Computed values

ordered GeS0.25Se0.75 in Pm, -0.5% biaxial strain in the (001) plane; GW (G₀W₀@PBE); calculated minimum vertical band gap: 1.223 eV
NbTaLi2O6 in R3, +2.25% shear strain between [11-20] and [0001]; HSE06@PBE; calculated minimum vertical band gap: 5.468 eV